{"compound": "trigonal Ba2PbS3", "space_group": "P-3m1", "system": "P-3m1 ordering, 17% unlike pairs", "method": "HSE06", "E_rel (reference: P-3m1 ordering, 33% unlike pairs) [meV per atom]": 0.254}
{"compound": "trigonal Pb3S2Te", "space_group": "P-3m1", "system": "P3m1 ordering, 17% unlike pairs", "method": "LDA", "remark": "doubtful: it includes the strain energy of another functional's geometry", "E_rel (reference: P-3m1 ordering, 33% unlike pairs) [meV per atom]": 1.233}
{"compound": "trigonal Sr2YO3", "space_group": "P-3m1", "system": "P-3m1 ordering, 17% unlike pairs", "method": "WC", "remark": "doubtful: it includes the strain energy of another functional's geometry", "E_rel (reference: P-3m1 ordering, 33% unlike pairs) [meV per atom]": 13.31}
{"compound": "Ti2CN", "space_group": "P-3m1", "system": "P-3m1 order with 100% unlike pairs", "method": "PET-OMat-S (machine-learned potential)", "E_rel (reference: P-3m1 ordering, 33% unlike pairs) [meV per atom]": -5.596}
{"compound": "trigonal Ba3OS2", "space_group": "P-3m1", "system": "P-3m1 ordering, 17% unlike pairs", "method": "PBEsol+D3", "remark": "doubtful: it includes the strain energy of another functional's geometry", "E_rel (reference: P-3m1 ordering, 33% unlike pairs) [meV per atom]": -1.128}
{"compound": "trigonal BaSn2Te3", "space_group": "P-3m1", "system": "P3m1 ordering, 17% unlike pairs", "method": "HSE06", "E_rel (reference: P-3m1 ordering, 33% unlike pairs) [meV per atom]": -12.01}